Computed values

AuCl3 [#14] (-1.5% uniaxial strain along [100], other dimensions held) was studied in r²SCAN+D3(BJ), where its calculated bandgap energy equals 1.37 eV.

Within HSE06, BaBF5 [#31] (+1.5% biaxial strain in the (001) plane) is found to have an a-axis length of 5.082 angstrom, a unit cell dimension b of 8.720 angstrom, a c of 4.470 angstrom, a density of 4.076 g/cm3, an average nearest-neighbor distance ⟨d_NN⟩ of 1.766 angstrom and a shortest B nearest-neighbour distance of 1.376 angstrom.

YAlO3 [#62] (+2% biaxial strain in the (100) plane) was studied in LAK, where its average electron effective mass equals 1.80 m_e.

Within r²SCAN+rVV10, WSn2S5Se [P3m1] is found to have an E_f of -0.49 eV/atom.